Computed values

| compound | space group | method | remark | result |
|---|---|---|---|---|
| La4RhTe3 | I4132, cubic | r2SCAN+rVV10 | - | largest site-resolved magnetic moment 0.05 μB; magnetization 0.02 T; Fermi-level spin polarization magnitude 6 % |
| MnScHf3N5 | P3m1 | r²SCAN | - | largest site-resolved magnetic moment 3.54 μB; magnetization 0.00 T; Fermi-level spin polarization magnitude 0.00 %; min(E_non-FM) − EFM -71 meV per magnetic atom |
| Cr5Al8 | I4/m, tetragonal | r²SCAN | - | largest site-resolved magnetic moment 3.04 μB; magnetization 0.00 T; Fermi-level spin polarization magnitude 0.00 % |
| Co2Pd2Pt | P4/mmm, tetragonal | r²SCAN | - | largest site-resolved magnetic moment 2.25 μB; magnetization 0.89 T; Fermi-level spin polarization magnitude 58 %; min(E_non-FM) − EFM 22 meV per magnetic atom |
| Fe4Co3Ru | R-3m, rhombohedral | r²SCAN | - | largest site-resolved magnetic moment 3.14 μB; magnetization 2.27 T; Fermi-level spin polarization magnitude 22 %; min(E_non-FM) − EFM 85.5 meV per magnetic atom |
| BaAuGe | P63/mmc | r²SCAN | the magnetic order is undecided | largest site-resolved magnetic moment 0.04 μB; magnetization 0.02 T; Fermi-level spin polarization magnitude 18 % |
| tetragonal molybdenum(IV) oxide | - | r2SCAN+U | - | largest site-resolved magnetic moment 1.24 μB; magnetization 0.67 T; Fermi-level spin polarization magnitude 100 % |
| rhodium(IV) oxide (RhO2) | Pnma, orthorhombic | r2SCAN+rVV10 | - | largest site-resolved magnetic moment 0.29 μB; magnetization 0.00 T; Fermi-level spin polarization magnitude 0.00 %; min(E_non-FM) − EFM -12.7 meV per magnetic atom |
| Mn5CdSb3 | P4/nmm, tetragonal | r²SCAN | the magnetic order is undecided | largest site-resolved magnetic moment 4.29 μB; magnetization 0.14 T; Fermi-level spin polarization magnitude 12 %; min(E_non-FM) − EFM -92 meV per magnetic atom |
| ZrCrSi | P4/nmm, tetragonal | r²SCAN | - | largest site-resolved magnetic moment 2.88 μB; magnetization 0.00 T; Fermi-level spin polarization magnitude 0.00 %; min(E_non-FM) − EFM -412 meV per magnetic atom |
| Th5Bi3 | P63/mcm, hexagonal | r2SCAN+rVV10 | the magnetic order is undecided | largest site-resolved magnetic moment 0.15 μB; magnetization 0.06 T; Fermi-level spin polarization magnitude 30 %; min(E_non-FM) − EFM 3 meV per magnetic atom |
| CoV(BO3)2 | R-3, rhombohedral | r²SCAN | - | largest site-resolved magnetic moment 2.61 μB; magnetization 0.26 T; min(E_non-FM) − EFM 5 meV per magnetic atom |
| FeSb2Se4 | C2/m | r2SCAN+rVV10 | - | largest site-resolved magnetic moment 3.38 μB; magnetization 0.00 T; min(E_non-FM) − EFM -31 meV per magnetic atom |
| Pm5Si3 | I4/mcm, tetragonal | r²SCAN | 4f moments left out; the magnetic order is undecided | largest site-resolved magnetic moment 0.29 μB; magnetization 0.02 T; Fermi-level spin polarization magnitude 0.00 %; min(E_non-FM) − EFM -6 meV per magnetic atom |
| CaCu5V2O12 | P2, monoclinic | r²SCAN | the magnetic order is undecided | largest site-resolved magnetic moment 0.68 μB; magnetization 0.00 T; Fermi-level spin polarization magnitude 79 % |
| Fe2Cr3O12 | P-1, triclinic | r2SCAN+U+rVV10 | - | largest site-resolved magnetic moment 3.92 μB; magnetization 0.00 T; min(E_non-FM) − EFM -8 meV per magnetic atom |
| Ca15Eu(O2)16 | I4/mmm, tetragonal | r²SCAN | the magnetic order is undecided | largest site-resolved magnetic moment 6.65 μB; magnetization 0.14 T; min(E_non-FM) − EFM 0.0 meV per magnetic atom |
| EuCdZn6Ni8(CN)32 | I-4, tetragonal | r²SCAN | the magnetic order is undecided | largest site-resolved magnetic moment 6.63 μB; magnetization 0.05 T; min(E_non-FM) − EFM 0.0 meV per magnetic atom |
| CeTbSe3 | Fddd, orthorhombic | r²SCAN | 4f moments left out; the magnetic order is undecided | largest site-resolved magnetic moment 1.01 μB; magnetization 0.00 T; min(E_non-FM) − EFM 0.0 meV per magnetic atom |
| Mn3CoAs3 | Pnma, orthorhombic | r²SCAN | - | largest site-resolved magnetic moment 3.79 μB; magnetization 1.28 T; Fermi-level spin polarization magnitude 4 %; min(E_non-FM) − EFM 53 meV per magnetic atom |
| CsNaMnAs2O6 | P21 | r2SCAN+U | - | largest site-resolved magnetic moment 4.09 μB; magnetization 0.00 T; min(E_non-FM) − EFM -2.9 meV per magnetic atom |
| Cu2RhSiS4 | I-42m, tetragonal | HSE | - | largest site-resolved magnetic moment 1.68 μB; magnetization 0.00 T; min(E_non-FM) − EFM -75 meV per magnetic atom |
| NbRuSi2 | Pnma, orthorhombic | r²SCAN | the magnetic order is undecided | largest site-resolved magnetic moment 0.18 μB; magnetization 0.00 T; Fermi-level spin polarization magnitude 0.00 %; min(E_non-FM) − EFM -1 meV per magnetic atom |
| CsPt50 | I4/m, tetragonal | r²SCAN | the magnetic order is undecided | largest site-resolved magnetic moment 0.29 μB; magnetization 0.18 T; Fermi-level spin polarization magnitude 14 %; min(E_non-FM) − EFM 1 meV per magnetic atom |